Calculations on a neutral vacancy on the selenium sublattice (VSe) (next to 3 W) in HfWS<sub>2</sub>Se<sub>2</sub> (space group P3m1, trigonal) (vs. pure elements, 24 atoms/cell) with r2SCAN+rVV10 (remark: doubtful: it includes the strain energy of another functional's geometry) yield a formation energy of 4.11 eV.
Calculations on a neutral vacancy on the titanium sublattice (VTi) (next to 2 Pt and 6 Si) in Ti<sub>4</sub>Pt<sub>3</sub>NiSi<sub>8</sub> (space group Pm, monoclinic) (vs. pure elements, 32 atoms/cell) with DFT-PBEsol (remark: doubtful: it includes the strain energy of another functional's geometry) yield a formation energy of 2.29 eV.
Calculations on the neutral oxygen self-interstitial (O<sub>i</sub>) in HfO<sub>2</sub> (space group Pca2<sub>1</sub>, orthorhombic) (Hf-rich environment, 24 atoms per supercell) with SevenNet-l3i5+D3(BJ) (machine-learned potential) yield a formation energy of 7.64 eV.
With DFT-PBEsol, we obtain for a neutral lattice vacancy (VTi) in Ti (space group Fm-3m, cubic) (vs. pure elements, 27 atoms/cell) a formation energy of 2.05 eV. Experiment gives Ti (P63/mmc) a vacancy formation energy of 1.27 eV.